First-principles data

anatase cell of 8 TiO2 units with 1 of its titanium atoms replaced by silicon, coherently strained (001) film, biaxial ε∥ = 0%, P-42m symmetry by r2SCAN+rVV10 (remark: not checked against measurements) → theoretical E_gap 2.2 eV
Mg and Nb co-doped wurtzite GaN (8.33% and 4.17% of cation sites, respectively), relaxed lattice parameters and positions (zero stress), one Ga42Mg4Nb2N48 SQS, no configurational averaging by PBEsol (remark: the same calculation in HSE06 missed its lab check) → theoretical E_gap (counting any defect levels) 1.9 eV